Computed values

compound, space group, case, functional, remark, "formation energy relative to that of P's most stable site (extreme Ta-rich limit, where a native defect costs no energy) [eV]", "formation energy relative to that of P's most stable site (extreme Si-rich limit, where a native defect costs no energy) [eV]", formation energy relative to that of P's most stable site (chemical potentials midway between their two extremes) [eV]
TaSi2 (tantalum silicide), "P6222, no. 180", P(Si) defect, RPBE, not checked against measurements, 0.00, 0.00, 0.00